r2SCAN-D4//PBE0-D3(BJ) predicts that gaseous ZrCl2 (remark: a ground state's spin is unsure) has a broken-symmetry singlet–triplet energy difference, E(BS singlet) − E(triplet) of 16.2 kJ/mol.

r2SCAN + transition-state theory predicts that O vacancy in amorphous In–Ga–Zn–O with a cation ratio In:Ga:Zn of 10:1:1 (realization no. 2 of the 177-atom cell) (remark: a learned potential made the glass; not checked against measurements) has an activation energy of diffusion for the defect in the +2 charge state, 100–400 °C of 1.20 eV and a log10 of the diffusion pre-exponential factor D0 in cm²/s, charge state +2, 100 to 400 °C of -2.2.

rev-vdW-DF2 gives Me2AlCl on bare Cu(100) (adsorbed as the whole molecule, 0.99 per square nanometre) (remark: the same calculation in r2SCAN+rVV10 missed its lab check; counts from the monomer, though the vapour can be largely dimers) an Ead (negative values indicate attraction to the surface) of -1.15 eV.

HSE06 (partly with r2SCAN force constants) + T-matrix and Boltzmann transport predicts that the Sb_Zn defect in zinc oxide (ZnO) (defects of charge +3 at 1×10²⁰ cm⁻³, no scattering by free electrons or holes, mean over crystal directions) (remark: the same calculation in r2SCAN missed its lab check on dopants that give free carriers; the change in the bonds probably reaches beyond the atoms calculated) has a phonon thermal conductivity at room temperature with the defect's mass mismatch but unchanged force constants of 44.5 W m⁻¹ K⁻¹.

r2SCAN+rVV10 predicts that the reaction Si-O + H2O → Si-OH + H-O of one molecule with one Si-O bond in densified amorphous SiO2 (at one 1.62 Å bond picked for a low transition state, with the attacked Si bonded to 4 O, and the leaving O to 2 Si at an angle of 138° to the bond) (remark: this method missed its lab check on reaction energies; the glass is a bond-switching model) has a reaction energy ΔE referenced to the isolated molecule and the bare glass, negative if favorable of -0.78 eV.

CCSD(T)//ωB97X-D3(BJ) gives dissociative ionization of gaseous TeH by electron impact to form Te⁺ + H + 2 e⁻ (remark: not checked against measurements) a 0 K thermochemical threshold energy of 11.55 eV.

r2SCAN with HSE06 band edges predicts that the P_i defect in orthorhombic HZO (HfZrO4) (Cmmm) (remark: a lower state may be missing; a charge may not be stable) has a zero-phonon line energy E_ZPL for capture of a hole by the defect with charge -4 of 4.61 eV, a Franck–Condon shift for hole capture at charge -4 of 0.68 eV, an average phonon energy for hole capture in charge state -4 of 64 meV, a lower-bound estimate of the Huang–Rhys parameter S for hole trapping in charge state -4 of 10.7, a classical nonradiative hole-trapping barrier (defect charge -4 before capture) of 5.71 eV and a FWHM at room temperature of the luminescence from hole capture by a centre of charge -4 of 0.53 eV.

ωB97X-D3(BJ) predicts that gaseous RhFCl2⁺ (quartet, cation of: dichlorofluororhodium) (remark: a ground state's spin is unsure) has a zero-point energy correction of 0.129 eV.

r2SCAN on HSE06 geometries predicts that a vacancy of O next to a vacancy of Si in Si2N2O (Cmc21) (charge 0, spin 1, about C1 symmetry, nucleus: N with 2 Si at 1.69 Å, with the most spin) (remark: the ground state is unsure; in a test radical the isotropic part was over 25% off the all-electron value) has a ¹⁴N isotropic hyperfine coupling constant of 33.1 MHz and a nitrogen-14 anisotropic hyperfine parameter (A∥ − a)/2 of 17.9 MHz.

ωB97X-D3(BJ) gives gaseous ZrCp2Cl (name: chlorobis(cyclopentadienyl)zirconium) a Zr Hirshfeld charge of 0.37 e, a net Hirshfeld charge per cyclopentadienyl (Cp) ligand of -0.04 e, a Cl Hirshfeld charge of -0.30 e, a Hirshfeld spin population on the Zr atom of 0.77, a Hirshfeld spin population on each cyclopentadienyl ligand of 0.11 and a Hirshfeld spin population on the Cl atom of 0.01.

DD-RSH-CAM predicts that the Y_Ta defect in orthorhombic tantalum(V) nitride (Wyckoff position 4c, coordinated by 6 N at an average distance of 2.08 Å) (remark: this charge state isn't settled) has a d_min(Y–N), q = +4 of 2.22 angstrom, a distance of the Y atom from the lattice site, charge +4 of 2.35 angstrom, a d_min(Y–N), q = +3 of 2.19 angstrom, a distance of the Y atom from the lattice site, charge +3 of 0.18 angstrom, a d_min(Y–N), q = +2 of 2.28 angstrom and a distance of the Y atom from the lattice site, charge +2 of 0.26 angstrom.

r2SCAN predicts that the B-doped (20-21)[1-210] symmetric tilt GB in hcp Ru (solute concentration at the boundary of 1 atom/0.72 nm²) (remark: only its sign was checked against measurements; the host has moments that may be an artifact) has a Rice-Wang embrittlement energy per solute atom, signed negative for embrittlers and positive for cohesion enhancers, solute at its lowest-energy site on either fracture surface of -0.59 eV and a change in ideal work of separation per area, solute in its most stable free-surface site on either side of -0.13 J/m².

rev-vdW-DF2 predicts that the reaction O3* → O2* + O* on Ir(111) precovered with 9.7 O per nm² (1.03 nm² cell) (remark: not checked against measurements; the layer rearranges into a higher form than its reference, and a lower one may exist; it may split as it lands; the search may have missed a lower arrangement of the layer) has a ΔE_rxn (species adsorbed separately) of -1.06 eV.

r2SCAN+rVV10 predicts that a shorted capacitor of tetragonal (P4mm) BaTiO3 (001) between Ni-ended NiAl(001) electrodes (16 cation planes thick, ending in TiO2 below and BaO above, CsCl-type NiAl strained to fit the film, abrupt single-domain model, polarized toward the top interface, planes counted from the interface that the polarization points away from) (remark: not checked against measurements) has a mean Bader charge per cation in cation plane 13 of 2.29 e, a mean Bader charge per cation in cation plane 14 of 1.56 e, a mean Bader charge per cation in cation plane 15 of 2.27 e and a mean Bader charge per cation in cation plane 16 of 1.49 e.

rev-vdW-DF2 predicts that the breakup of surface-bound TiCl2 into surface-bound TiCl and Cl fragments on (021)-oriented, Si-terminated C49 TiSi2 (crystal axes chosen so that a < c < b) (remark: this method missed its lab check) has an activation energy from the adsorbed reactant of 0.29 eV.

HSE06 (partly with r2SCAN force constants) + T-matrix and Boltzmann transport predicts that F on C's site in 4H-SiC (P63mc) (4H polytype, hexagonal (h) C site, charge +1, F relaxed off the site, no free-carrier scattering, averaged over directions) (remark: the same calculation in r2SCAN missed its lab check on dopants that give free carriers; the defect's scattering is probably a little low; from a small supercell, whose images affect the defect strongly) has a defect density threshold for 10% suppression of κph at room temperature of 1.8e+18 cm⁻³ and a defect density threshold for 50% suppression of κph at room temperature of 3.8e+19 cm⁻³.

r2SCAN+rVV10//rev-vdW-DF2 predicts that O loss from adsorbed CO2 to give CO* and O* on β-Mo2N(001) with Mo/N termination (remark: not checked against measurements) has a ΔE_rxn (species adsorbed separately) of -0.11 eV.

r2SCAN predicts that an O₂Si≡Si• centre near the SiO2/Si(110) interface (1.4 Å into the amorphous SiO2 from interface 1, total charge +1, reaction: Si-H + H in a bond of the channel → bare Si + H2) (remark: one path at one site in one model; the same calculation in HSE06 missed its lab check) has a forward energy barrier of 1.41 eV, a backward barrier of 1.17 eV and an energy of reaction (final minus initial state) of 0.24 eV.

harmonic transition-state theory on RPBE//rev-vdW-DF2 predicts that Ti(NH)F4* + H* -> Ti(NH)F3* + HF* on N/Ti-terminated TiN (100) (remark: a reactant or product has no intact minimum) has a log10 of the forward rate coefficient in s⁻¹ per surface site at 200 °C, for unit coverages of the reactants of -0.7, a log10 of the forward rate coefficient in s⁻¹ per surface site at 300 °C, for unit coverages of the reactants of 1.7 and a log10 of the forward rate coefficient in s⁻¹ per surface site at 400 °C, for unit coverages of the reactants of 3.4.

HSE06 on r2SCAN geometries gives an In atom (bonded to 6 O at 2.09 to 2.60 Å) in amorphous In-Ga-Zn oxide (In:Ga:Zn = 5:1:6) (defect-free, quenched sample 1) (remark: such values missed their lab check, which had only other elements; a learned potential made the glass) a ¹¹⁵In C_Q of 233 MHz.

HISS gives the chlorine-on-oxygen substitutional defect in InGaZnO4 (amorphous, low density, 5.53 g/cm³) (remark: a learned potential made the glass; not checked against measurements; some of its traps are shallow in r2SCAN, and may ionise in a larger cell) a site-to-site variation (standard deviation) of the +1/-1 defect level of 0.13 eV.

rev-vdW-DF2//PBE0-D3(BJ) predicts that the gas-phase reaction Al(CH3CH2CH2CH2)(CH3)2 → Al(CH3)2 + CH3CH2CH2CH2 (remark: not checked against measurements) has a ΔH_rxn at 298 K of 306.6 kJ/mol.

r2SCAN gives interstitial H in amorphous In-Ga-O with an In/Ga atomic ratio of 1/1 (q = -1, d(H–In) = 1.71 Å, 1.98 Å, d_min(H···O) = 2.24 Å) (remark: a learned potential made the glass; this method's wavenumbers just missed their lab check) a highest harmonic wavenumber of H of 1898 cm^-1 and a Bader charge of H of -0.36 e.

rev-vdW-DF2 predicts that the band of the N-H stretch of hydrogen-bonded NH bonded to two Si (mixed with the antisymmetric C-H stretch of CH2 bonded to C and Si; the lower in wavenumber of 2 such; 2 modes per cell) at the reacting site after the step N-H* + Si(nPr)Cl3 → N-Si(nPr)Cl2* + HCl on β-Si3N4(0001) (NH2: 6.0 nm⁻², NH: 6.0 nm⁻²) (supercell cross-section 1.5 nm²) (remark: not checked against measurements; the product may have lower forms) has an IR band intensity per simulation cell (electric field along the surface normal) of 120 km/mol.